First-principles data

Compound  Space group  Case  lab value  Theory  Remark  net magnetic moment μ [μB/atom]
C14H14NiO16  P-1, No. 2  -  -  rVV10  -  0.04
Cr1 N4 Ti4  I4/m, No. 87  +3.6% biaxial strain in the (001) plane  -  DFT-LDA  -  0.20
Fe2In3  P-3m1  -  -  TASK  -  0.98
Mn3 Ni2 Pt1  Pmma, No. 51  -  -  rev-vdW-DF2+SOC  -  2.12
L21 FeCo2Ga  -  at 3 GPa  FeCo2Ga (Fm-3m) at ambient pressure: saturation moment per atom = 1.29 μB  DFT-LDA  -  1.21
Co2 Hf1 P2  I4/mmm, No. 139  -  -  optPBE-vdW  -  0.20
Mn1 Pd9 Ta2  I4/mmm, No. 139  -1.2% uniaxial strain along [100]  -  GGA-PBEsol  not the ground state  0.41
Fe5 Ge1 Pd6  Immm, No. 71  -  -  SOGGA11  -  1.34
BaLaFe2O5  P4/mmm  -  -  HLE17  -  0.98
CmS2  P21/m  -1.6% uniaxial strain along [001]  -  MS1  -  0.00
VO2  C2/m  -  -  HISS  -  0.33
Co1 Fe4 Nb1  F-43m, No. 216  -  -  GAM  -  1.82